Simulation summary

- reaction Ru(Me-amd)2(CO)* → Ru(Me-amd)(CO)* + Me-amd* on Ru(0001), Me-amd: N,N'-dimethylacetamidinate: RPBE//rev-vdW-DF2 forward activation barrier from the adsorbed reactant 0.07 eV
- decomposition of surface-bound Al(CH$_3$)Br to surface-bound Al(CH$_3$) and bromine adatom on Mo(110): RPBE//rev-vdW-DF2 (remark: a bond is so stretched that an adsorbate may be little more than its pieces) forward activation barrier from the adsorbed reactant 0.00 eV